With HSE06, we obtain for V_O near the a-Al₂O₃/a-SiO₂ interface (1.2 Å into the amorphous Al2O3 from interface 2, at a site bonded to 2 Al) (remark: one site in one model; a metastable level; this method missed its lab check; includes rebonding) an ε_vert(+1→0) − E_VBM(a-Al₂O₃) of 3.89 eV, a lattice relaxation energy following the vertical +1 → 0 transition of 1.61 eV, an ε_vert(0→+1) − E_VBM(a-Al₂O₃) of 0.75 eV, a lattice relaxation energy following the vertical 0 → +1 transition of 1.53 eV and a mass-weighted distortion ΔQ (+1/0) of 3.0 amu^½ Å.